Computed values

Rb2Mn2(SO4)3 (P213) was studied in r²SCAN+U, where its mean Bader basin volume (Rb) equals 25.2 Å³, its mean Bader basin volume (Mn) equals 10.0 Å³, its mean Bader basin volume (S) equals 3.4 Å³ and its mean Bader basin volume (O) equals 15.6 Å³.
Within r²SCAN+rVV10, Na2CaPuSe4 (P2/m) is found to have a mean Bader basin volume (Na) of 9.6 Å³, a mean Bader basin volume (Ca) of 13.6 Å³, a mean Bader basin volume (Pu) of 20.0 Å³ and a mean Bader basin volume (Se) of 38.1 Å³.
Within r²SCAN, Pu2Mo3Si4 (P2_1/c) is found to have a mean Bader basin volume (Pu) of 19.1 Å³, a mean Bader basin volume (Mo) of 16.2 Å³ and a mean Bader basin volume (Si) of 16.3 Å³.
Within r²SCAN, SrMgNiH4 (P2_13) is found to have a mean Bader basin volume (Sr) of 19.0 Å³, a mean Bader basin volume (Mg) of 6.2 Å³, a mean Bader basin volume (Ni) of 17.5 Å³ and a mean Bader basin volume (H) of 9.6 Å³.
Within r²SCAN, Ni6PtCu2 (C2/m) is found to have a mean Bader basin volume (Ni) of 10.7 Å³, a mean Bader basin volume (Pt) of 16.7 Å³ and a mean Bader basin volume (Cu) of 10.5 Å³.
Within r²SCAN+rVV10, Rb2YPuSe4 (P2/m) is found to have a mean Bader basin volume (Rb) of 28.4 Å³, a mean Bader basin volume (Y) of 15.6 Å³, a mean Bader basin volume (Pu) of 21.8 Å³ and a mean Bader basin volume (Se) of 38.4 Å³.
Within r²SCAN, Y5PtCu2 (I4/mcm) is found to have a mean Bader basin volume (Y) of 19.1 Å³, a mean Bader basin volume (Pt) of 41.8 Å³ and a mean Bader basin volume (Cu) of 27.4 Å³.
Within r²SCAN+rVV10, Rb2Ba3Br8 (C2/m) is found to have a mean Bader basin volume (Rb) of 29.7 Å³, a mean Bader basin volume (Ba) of 28.6 Å³ and a mean Bader basin volume (Br) of 46.5 Å³.
C17H13AgClN3O4S (P-1) was studied in r²SCAN+rVV10, where its mean Bader basin volume (Ag) equals 21.1 Å³, its mean Bader basin volume (C) equals 9.9 Å³, its mean Bader basin volume (O) equals 17.1 Å³, its mean Bader basin volume (N) equals 14.2 Å³, its mean Bader basin volume (H) equals 5.1 Å³ and its mean Bader basin volume (S) equals 5.5 Å³.
Hf4InGe7 (I-4m2) was studied in r²SCAN, where its mean Bader basin volume (Hf) equals 14.6 Å³, its mean Bader basin volume (In) equals 19.3 Å³ and its mean Bader basin volume (Ge) equals 20.1 Å³.
Within r²SCAN, La2NiAu3Ga4 (P-4m2) is found to have a mean Bader basin volume (La) of 22.1 Å³, a mean Bader basin volume (Ni) of 16.8 Å³, a mean Bader basin volume (Au) of 25.3 Å³ and a mean Bader basin volume (Ga) of 15.9 Å³.
CaMgAu (P-62m) was studied in r²SCAN, where its mean Bader basin volume (Ca) equals 14.8 Å³, its mean Bader basin volume (Mg) equals 9.6 Å³ and its mean Bader basin volume (Au) equals 46.3 Å³.
indium nitrate (Cc) was studied in r²SCAN, where its mean Bader basin volume (In) equals 11.3 Å³, its mean Bader basin volume (N) equals 5.7 Å³ and its mean Bader basin volume (O) equals 14.5 Å³.
Within r²SCAN, K2InGaF6 (R-3) is found to have a mean Bader basin volume (K) of 20.1 Å³, a mean Bader basin volume (In) of 26.9 Å³, a mean Bader basin volume (Ga) of 6.5 Å³ and a mean Bader basin volume (F) of 15.8 Å³.
Within r²SCAN, La3Ni2Ga3 (C2/m) is found to have a mean Bader basin volume (La) of 23.8 Å³, a mean Bader basin volume (Ni) of 16.7 Å³ and a mean Bader basin volume (Ga) of 24.5 Å³.
Within r²SCAN+U+rVV10, CaCo2Mn4O12 (P1) is found to have a mean Bader basin volume (Ca) of 12.9 Å³, a mean Bader basin volume (Co) of 7.3 Å³, a mean Bader basin volume (Mn) of 6.7 Å³ and a mean Bader basin volume (O) of 12.6 Å³.
Ca2Ag3Zn (Fmmm) was studied in r²SCAN, where its mean Bader basin volume (Ca) equals 14.8 Å³, its mean Bader basin volume (Ag) equals 28.5 Å³ and its mean Bader basin volume (Zn) equals 22.8 Å³.
Sr2ZnGa3Ge4 (P-4m2) was studied in r²SCAN, where its mean Bader basin volume (Sr) equals 19.5 Å³, its mean Bader basin volume (Zn) equals 18.0 Å³, its mean Bader basin volume (Ga) equals 19.2 Å³ and its mean Bader basin volume (Ge) equals 25.0 Å³.
Within r²SCAN, La2Cd2AsPO2 (P4mm) is found to have a mean Bader basin volume (La) of 20.3 Å³, a mean Bader basin volume (Cd) of 19.1 Å³, a mean Bader basin volume (As) of 29.4 Å³, a mean Bader basin volume (P) of 27.6 Å³ and a mean Bader basin volume (O) of 13.7 Å³.
Within r²SCAN, SrMgAg4Sn2 (R-3m) is found to have a mean Bader basin volume (Sr) of 20.2 Å³, a mean Bader basin volume (Mg) of 6.2 Å³, a mean Bader basin volume (Ag) of 24.5 Å³ and a mean Bader basin volume (Sn) of 27.4 Å³.
Fe14GaSi (P4/mmm) was studied in r²SCAN, where its mean Bader basin volume (Fe) equals 11.8 Å³, its mean Bader basin volume (Ga) equals 12.7 Å³ and its mean Bader basin volume (Si) equals 13.9 Å³.
AgCuInGaSe4 (I-4) was studied in r²SCAN+rVV10, where its mean Bader basin volume (Ag) equals 23.1 Å³, its mean Bader basin volume (Cu) equals 15.3 Å³, its mean Bader basin volume (In) equals 21.0 Å³, its mean Bader basin volume (Ga) equals 14.7 Å³ and its mean Bader basin volume (Se) equals 30.1 Å³.
Within r²SCAN+rVV10, Ca(NH3)2Br2 (C2/m) is found to have a mean Bader basin volume (Ca) of 13.3 Å³, a mean Bader basin volume (N) of 19.4 Å³, a mean Bader basin volume (H) of 4.2 Å³ and a mean Bader basin volume (Br) of 43.2 Å³.
Hf2V3Ge (P63/mmc) was studied in r²SCAN, where its mean Bader basin volume (Hf) equals 16.3 Å³, its mean Bader basin volume (V) equals 15.5 Å³ and its mean Bader basin volume (Ge) equals 21.5 Å³.